With r²SCAN, we obtain for Cd₂GeTe₄ [I4̄] a formation energy of -0.34 eV per atom. In the lab, K2TiO3 (Cmcm) shows a formation enthalpy of -1610 kJ/mol, or -2.781 eV/atom. With r²SCAN+rVV10, we obtain for K₂TiO₃ [Pnma] a formation energy of -2.58 eV per atom. With PET-MAD, on structures that it relaxed and DFT didn't, we obtain for a (110)-oriented surface of MnCo₃Al₂ [P4/mmm] (remark: on (110), with the saddle 0.53 eV below the gas) an activation energy for dissociative chemisorption of N₂(g) (ML potential energies and geometries) of 0.00 eV. With r²SCAN, we obtain for a (210)-oriented surface of ZrMoSi [Pnma] a vacuum work function of 4.32 eV. With the study of a defect (r²SCAN+rVV10, against HSE06's band edges), we obtain for a bromine interstitial in Sb₃AsTe₆ [P2₁/m] an energy of formation of the defect with the Fermi energy at the gap centre, in the growth limit that favours it of 1.12 eV. With DD-r²SCANH with spin-orbit coupling, we obtain for HfGeO4 [I41/a] a DD-r²SCANH direct–fundamental gap difference Eg,dir − Eg of 0.18 eV. With r²SCAN, we obtain for TiNiSi-type NbOsSi a shear modulus G of 115 GPa and an elastic modulus (E) of 300 GPa. Calculations on SrAlSiN₃ [Pmc2₁] with DD-r²SCANH with spin-orbit coupling yield a calculated E_gap of 5.35 eV. With r²SCAN+rVV10, we obtain for MgIn2N2 [P63/mmc] a bulk modulus B0 of 119 GPa. With r²SCAN, we obtain for a (211)-oriented surface of antiperovskite Pr₃InN [Pm3̄m] an E_surf of 1.18 J/m2. Calculations on the (101) surface of La4Sb3O4 [Amm2] with r²SCAN+rVV10 yield an E_surf of 0.77 J/m2. With r²SCAN, we obtain for Tb₂TeS [R3m] (remark: 4f moments left out) a net spin moment of 0.00 μB per atom. With r²SCAN, we obtain for HoMoC₂ [Pnma] a volumetric mass density of 9.23 g/cm^3, an energy relative to the most stable decomposition products of 21 meV per atom and a density of states at the Fermi level of 0.34 per eV per atom. With band alignment (HSE06, as a correction to r²SCAN+U+rVV10), we obtain for the (100) surface of TbFeO3 [Pnma] (remark: about 0.7 eV less on a face of like energy; 4f levels left out) a HSE06 valence band offset (hole barrier) from CdTe at the most stable surface of 1.13 eV. With G0W0 from r²SCAN (with r²SCAN's spin-orbit coupling added), we obtain for LiLa(CO₃)₂ [C2/c] a calculated direct QP gap (G₀W₀+SOC) of 8.79 eV and a calculated energy difference between the lowest direct and fundamental quasiparticle gaps (G₀W₀ including spin–orbit coupling) of 0.20 eV. With r²SCAN, we obtain for K2S2O6 [P321] a net spin moment of 0.00 μB per atom.